* NbC [Fm-3m], cleavage on the (111) plane, cut between atomic planes 1.29 Å apart, with C outermost on one side and Nb on the other: DFT (r2SCAN) areal density of broken bonds 34.5 per nm², elastic stiffness C′_33 (x′_3 along the plane normal) 552 GPa
* TaC [Fm-3m], cleavage on the (111) plane, cut between atomic planes 1.29 Å apart, with C outermost on one side and Ta on the other: DFT (r2SCAN) areal density of broken bonds 34.8 per nm², elastic stiffness C′_33 (x′_3 along the plane normal) 596 GPa
* tetragonal diplatinum silicide [No. 139], cleavage fracture on (101) planes, cut between atomic planes 1.64 Å apart, with Pt outermost on both sides: DFT (r2SCAN) areal density of broken bonds 35.5 per nm², elastic stiffness C′_33 (x′_3 along the plane normal) 305 GPa
* cubic hafnium(III) nitride [No. 225], cleavage fracture on (110) planes, cut between atomic planes 1.60 Å apart, with Hf and N outermost on both sides: DFT (r2SCAN) areal density of broken bonds 27.7 per nm², elastic stiffness C′_33 (x′_3 along the plane normal) 512 GPa
* cubic molybdenum [No. 229], cleavage fracture on (310) planes, cut between atomic planes 1.00 Å apart: DFT (r2SCAN) areal density of broken bonds 63.7 per nm², elastic stiffness C′_33 (x′_3 along the plane normal) 465 GPa
* cubic elemental rhodium [No. 225], cleavage fracture on (100) planes, cut between atomic planes 1.90 Å apart: DFT (r2SCAN) areal density of broken bonds 55.4 per nm², elastic stiffness C′_33 (x′_3 along the plane normal) 450 GPa
* cubic lead monotelluride [No. 225], cleavage fracture on (110) planes, cut between atomic planes 2.31 Å apart, with Pb and Te outermost on both sides: DFT (r2SCAN) areal density of broken bonds 13.2 per nm², elastic stiffness C′_33 (x′_3 along the plane normal) 76 GPa